Computed values

Crystal; Symmetry; Theory; Remark; ΔH_mix relative to CdTe (P3121) and CdS (P3121) [meV atom⁻¹]
Cd3TeS2; C2; optB88-vdW; doubtful: it includes the strain energy of another functional's geometry; 28.55